Formula & Symmetry & Theory & Computed energy gap [eV] \\
\hline
CoPt$_{4}$Ni$_{3}$ & #139 & optPBE-vdW & 0.00 \\